DFT results

We ran r²SCAN on NaCd₂AlSe₃S (Cm, no. 8) and found that its density ρ is 4.236 g cm⁻³, its average distance from each atom to its closest neighbor is 2.441 Å, its lattice constant a is 8.905 Å, its lattice constant b is 8.827 Å, its length of lattice vector c is 6.956 Å and its ∠(a, c) of the conventional cell is 128.8 °.

We ran PBEsol+D3(BJ) on GeO₂ (Ibam, no. 72) (at 6 GPa) and found that its lowest zone-center optical phonon frequency (negative if imaginary) is 141.0 cm^-1.